First-principles data

compound & space group & case & method & directionally averaged tensile surface stress [N/m] \\
\hline
tetragonal HfMg₃Sc₄ & P4/mmm, #123 & (100) surface plane, top layer a half layer of Sc, then Mg₃Hf & r2SCAN meta-GGA & 1.3 \\